AFQMC on cohesion (against r²SCAN+rVV10) predicts that AsNa3S4 (space group I-43m, No. 217) has a cohesive energy correction ΔE_coh from AFQMC of -0.01 eV/atom.

HSE06 hybrid DFT predicts that Sr6BiAl(BO3)6 (space group R-3) has a calculated min. direct gap of 5.59 eV.

r²SCAN+rVV10 predicts that the (001) face of monoclinic Cu2GeS3 (remark: may be polar) has a γ_surf of 0.56 J m-2.

HSE06 hybrid DFT predicts that Bi3VO7 (space group P-1) has a calculated energy band gap of 3.84 eV.

r²SCAN+U gives Li2NiO4Si (space group Pmn21, No. 31) a magnetization M of 0.00 μB/atom.

HSE06 hybrid DFT gives AgCu2PSe4 (space group I-42m, No. 121) a calculated energy band gap of 1.25 eV.

r2SCAN meta-GGA predicts that the (221) face of Ga2Ta3 (space group P4/mbm, No. 127) has a γ_surf of 2.56 J m-2.

r²SCAN+U gives Rb2Ti4O9 (space group C2/m) an elastic shear modulus of 37 GPa and an elastic modulus of 95 GPa.